Simulation summary

With RPBE, we obtain for Al self-diffusion along the Σ19 (331)[1-10] symmetric tilt grain boundary in fcc Al (remark: the same calculation in r2SCAN missed its lab check) an activation energy for Al vacancy migration along [1-10] of 0.25 eV, an activation energy for Al vacancy migration along [11-6] of 0.56 eV and an energy barrier for migration of aluminum self-interstitials parallel to [1-10] of 0.26 eV.